- Cd5Zn3S7Se (R3m): PBE+D3 harmonic average of the effective mass of holes over crystal directions 0.340 m_e
- InBNAs (P-6m2): DFT-LDA (remark: doubtful) harmonic average of the effective mass of holes over crystal directions 0.242 m_e
- BaTiO2S (P4/mmm): DFT (PBEsol) harmonic average of the effective mass of holes over crystal directions 0.575 m_e
- CdSn5O6 (P4mm): DFT-LDA (remark: doubtful: the gap is so narrow that the bands may be inverted) harmonic average of the effective mass of holes over crystal directions 1.439 m_e
- BaFe2TiO6 (R3), [0001] axis strained uniaxially by +1%: DFT (PBEsol) harmonic average of the effective mass of holes over crystal directions 1.625 m_e, largest local magnetic moment (spin contribution) 3.621 Bohr magnetons, E_strained − E_unstrained 0.551 meV atom⁻¹, uniaxial tensile stress (negative in compression) 1.752 GPa
- ScGe2SbS5 (P3m1): DFT-LDA harmonic average of the effective mass of holes over crystal directions 0.658 m_e
- lead indium niobate (Amm2): DFT-LDA harmonic average of the effective mass of holes over crystal directions 0.749 m_e
- ferroelectric LN (R3c): DFT (PBE) harmonic average of the effective mass of holes over crystal directions 1.964 m_e
- cubic hafnia: r²SCAN+rVV10 harmonic average of the effective mass of holes over crystal directions 0.707 m_e
- Al2ZrO5 (Cmcm), strained +2.25% in shear between [100] and [001]: r2SCAN meta-GGA harmonic average of the effective mass of holes over crystal directions 1.176 m_e, E_strained − E_unstrained 1.944 meV atom⁻¹, τ_shear 2.455 GPa
- Mg2Cd4ZnSe7 (R3m), [0001] axis strained uniaxially by +3%: DFT (PBEsol) harmonic average of the effective mass of holes over crystal directions 0.279 m_e, E_strained − E_unstrained 4.570 meV atom⁻¹, uniaxial tensile stress (negative in compression) 1.953 GPa
- Ga3AlN4 (Pm): revTPSS harmonic average of the effective mass of holes over crystal directions 0.512 m_e
- LaTiNO2 (Pmma): r2SCAN meta-GGA harmonic average of the effective mass of holes over crystal directions 0.498 m_e
- wurtzite boron phosphide (P63mc), -0.5% (0001) biaxial strain: r2SCAN meta-GGA harmonic average of the effective mass of holes over crystal directions 0.343 m_e, E_strained − E_unstrained 0.968 meV atom⁻¹, half-trace of the in-plane stress tensor (compression negative) -2.482 GPa
- vacancy-ordered double perovskite rubidium hexachloropalladate: DFT-LDA (remark: doubtful) harmonic average of the effective mass of holes over crystal directions 1.764 m_e
- HfZr2TiO8 (I-42m): r2SCAN meta-GGA harmonic average of the effective mass of holes over crystal directions 1.666 m_e
- cubic double perovskite Ba2CaMoO6: DFT (PBE) (remark: doubtful) harmonic average of the effective mass of holes over crystal directions 1.877 m_e
- In3P2As (Imm2): DFT (PBEsol) (remark: doubtful: the gap is so narrow that the bands may be inverted) harmonic average of the effective mass of holes over crystal directions 0.049 m_e
- 8H-silicon carbide: PBE+D3(BJ) harmonic average of the effective mass of holes over crystal directions 0.630 m_e [lab value: SiC (phase not stated): hole mass = 1 m_e]
- Al3PAs2 (Imm2), lattice fixed to that of Ga3PAs2: PBE+D4 harmonic average of the effective mass of holes over crystal directions 0.265 m_e
- Ge2SiN4 (Pm), strained +1.2% in shear between [001] and [010]: DFT (PBEsol) (remark: doubtful) harmonic average of the effective mass of holes over crystal directions 5.413 m_e
- ScInN2 (Pmn21), uniaxial [001] strain of +2.4%, laterally clamped: DFT (PBEsol) harmonic average of the effective mass of holes over crystal directions 1.044 m_e, E_strained − E_unstrained 4.568 meV atom⁻¹, uniaxial tensile stress (negative in compression) 4.125 GPa
- WMoSe2Te2 (Imm2): PBE+D3(BJ) harmonic average of the effective mass of holes over crystal directions 1.283 m_e
- cubic sodium magnesium fluoride: DFT-LDA (remark: doubtful) harmonic average of the effective mass of holes over crystal directions 2.624 m_e
- titania(B) (C2/m), +2.4% (001) biaxial strain: GLLB-SC (remark: doubtful) harmonic average of the effective mass of holes over crystal directions 4.292 m_e [lab value: unstrained TiO2 (anatase, I41/amd): hole mass = 0.8 m_e (298 K)]
- ZnSiPSb (I212121): DFT (PBEsol) harmonic average of the effective mass of holes over crystal directions 0.155 m_e
- GaAl3N4 (P3m1), -1.5% (0001) biaxial strain: PW91 harmonic average of the effective mass of holes over crystal directions 0.656 m_e, E_strained − E_unstrained 6.909 meV atom⁻¹, half-trace of the in-plane stress tensor (compression negative) -6.856 GPa
- zinc metasilicate (Imm2), -2% (010) biaxial strain: DFT (PBEsol) harmonic average of the effective mass of holes over crystal directions 0.996 m_e, half-trace of the in-plane stress tensor (compression negative) -11.89 GPa
- MgCdPbGeO6 (R3): r2SCAN meta-GGA harmonic average of the effective mass of holes over crystal directions 1.879 m_e
- Mg3Cd3S5Se (P3m1): DFT (PBEsol) harmonic average of the effective mass of holes over crystal directions 0.434 m_e
- zinc-blende GaAs (F-43m): LAK harmonic average of the effective mass of holes over crystal directions 0.127 m_e [lab value: hole mass = 0.5 m_e (298 K)]
- YGe2SbTe5 (P3m1): rev-vdW-DF2 harmonic average of the effective mass of holes over crystal directions 0.155 m_e